First-principles data

## rock-salt GaTe [Fm-3m], (001) surface, 17.4 Å film
HSE06 hybrid DFT results
E_vac − EF: 4.61 eV

## Au2AgSn4 [R-3m], (10-11) surface, 7.8 Å film
DFT (PBEsol) results
remark: doubtful: this method may have relaxed the cell to another structure than the given one
E_vac − EF: 4.18 eV

## Ti3ZrSe8, neutral Zr_Ti center in a sheet, 36-atom host supercell
DFT (PBEsol) results
E_vac − EF: 5.33 eV

## Au6Ca2Sb, (10-10) film, approximately 11 Å thick, indexed in the ordered unit cell, with Ag on the outermost Au sites
HSE12s results
E_vac − EF: 3.34 eV

## Nb2TaTiN4 [P4mm, no. 99], (1 1 0) face, d_slab = 6.5 Å
r2SCAN+D3(BJ)-ATM results
E_vac − EF: 2.66 eV

## RhCu5 [P4/mmm], (110) surface, 5.5 Å film
r2SCAN meta-GGA results
E_vac − EF: 4.70 eV

## PtTiSe4, In_Ti center in a sheet, substitution level 1/6
r2SCAN meta-GGA results
E_vac − EF: 5.71 eV

## PdRa2O3 [Immm, no. 71], (1 0 0) face, d_slab = 7.9 Å
r2SCAN+D3(BJ)-ATM results
E_vac − EF: 1.79 eV

## GaCoZr4 [P4/mcc, no. 124], (1 0 1) face, d_slab = 6.2 Å
r2SCAN+SOC results
E_vac − EF: 3.66 eV

## Co2PtNi4 [Imm2], (100) surface, 5.1 Å film
WC results
E_vac − EF: 4.44 eV

## Fe4LuGe2 [P42/mnm, no. 136], (1 0 0) face, d_slab = 7.0 Å
HSE12 results
remark: doubtful
E_vac − EF: 4.87 eV

## Ti2HfSb [Cmcm, no. 63], (0 0 1) face, d_slab = 7.8 Å
r2SCAN+SOC results
E_vac − EF: 4.00 eV

## PdSc2Si2 [P4/mbm, no. 127], (1 0 0) face, d_slab = 9.5 Å
DFT-LDA results
E_vac − EF: 3.85 eV

## Co5Ru2, (0001) film, approx. thickness: 14 Å, orientation: {111} (parent cubic basis), substitution: Cu for outermost Ru
HISS results
E_vac − EF: 4.39 eV

## YGa3 [Pm-3m], (111) surface, 14.6 Å film
r2SCAN meta-GGA results
E_vac − EF: 4.04 eV

## Al4AuSc5 [P4/mmm, no. 123], (1 1 0) face, d_slab = 4.8 Å
HSE06 hybrid DFT results
E_vac − EF: 3.31 eV

## TaSn2TiS8 [P2/m, no. 10], sheet, N = 3 layers
rev-vdW-DF2 results
remark: doubtful
E_vac − EF: 5.94 eV

## Pd2CrO6, sheet
DFT (PBEsol) results
E_vac − EF: 7.01 eV

## La3MnGa3Ge2 [P-62m], (10-10) surface, 12.4 Å film
DFT (PBEsol) results
remark: not the ground state
E_vac − EF: 2.81 eV

## AgCa2 [P-62m, no. 189], (10-10) face, d_slab = 7.1 Å
DFT (PBEsol) results
E_vac − EF: 2.79 eV

## Sc5GeS4 [I4/m, no. 87], (1 0 0) face, d_slab = 8.2 Å
DFT (PBEsol) results
E_vac − EF: 3.20 eV

## Ti4SiC2S [P-6m2, no. 187], (11-20) face, d_slab = 4.6 Å
DFT (PBEsol) results
E_vac − EF: 3.69 eV

## AlMoNbTi [P4mm, no. 99], (1 1 0) face, d_slab = 4.6 Å
r2SCAN meta-GGA results
E_vac − EF: 4.79 eV

## Al2YLa [P4/mmm, no. 123], (1 1 0) face, d_slab = 10.3 Å
HSE06 hybrid DFT results
E_vac − EF: 2.96 eV